We ran DFT-PBEsol on AlCrFeRu (F4̄3m, #216) and found that its θD^el is 551.0 K.

We ran BEEF-vdW on AgAlMg₂Te₄ (I4̄2m, #121) and found that its θD^el is 182.9 K.

We ran DFT-r2SCAN on HfSi₄Ti₂W (Pmm2, #25) and found that its θD^el is 415.5 K.

When Al₆As₅N (R3, #146) is calculated with DFT-HSE06, the θD^el is 438.4 K.

We ran DFT-r2SCAN on Ag₃FS₃Te (R3m, #160) and found that its θD^el is 111.8 K.

We ran DFT-PBEsol on HLaO₂ (P2₁/m, #11) and found that its θD^el is 378.8 K.

When Rb2CaF2I2 (I4/mmm) is calculated with PBEsol+D3, the θD^el is 207.2 K.

We ran DFT-PBEsol on ordered SrCd₀.₅Zn₀.₅OSe (P3m1, #156) and found that its θD^el is 268.5 K.

When AlCuMgTe₃ (Cm, #8) is calculated with DFT-r2SCAN, the θD^el is 225.1 K.

When GeO₆PbTe (P312, #149) is calculated with DFT-r2SCAN, the θD^el is 390.9 K.

When ScHfZr2N4 (P2/m) is calculated with DFT-r2SCAN, the θD^el is 666.5 K.

We ran DFT-r2SCAN on Al₃As₃BSb (P3m1, #156) and found that its θD^el is 363.1 K.

We ran MEAM (force field) on hcp nickel (P6₃/mmc, #194) and found that its θD^el is 487.4 K. As measured, Ni (phase not stated) has a Debye temperature of 450 K (limit as T approaches 0 K).

When Ga₂MnS₂Se₂ (P1, #1) is calculated with LC-ωPBE, the θD^el is 279.9 K.

We ran BEEF-vdW on KBe4As3 (P4/mmm) and found that its θD^el is 367.2 K.

When NiS2 (Pnnm) is calculated with DFT-PBEsol, the θD^el is 402.5 K.